Simulation summary

With r²SCAN+rVV10, we obtain for BaIn6Br8 (P-3) an EFG Vzz (Ba) of 17.3 ×10²¹ V/m², an EFG asymmetry (Ba) of 0.00, an absolute value of the nuclear quadrupole coupling constant of barium of 98.5 MHz, a maximum barium nuclear quadrupole resonance (NQR) frequency of 49.3 MHz, an EFG Vzz (In) of -6.02 ×10²¹ V/m² and an EFG asymmetry (In) of 0.20.
With r2SCAN, we obtain for RbBa2PaO5 (Immm) an energy above the convex hull of 11 meV/atom, an energy of cohesion of 5.96 eV per atom, a calculated density of 6.10 g cm⁻³ and an E_form (SOC) of -3.151 eV per atom.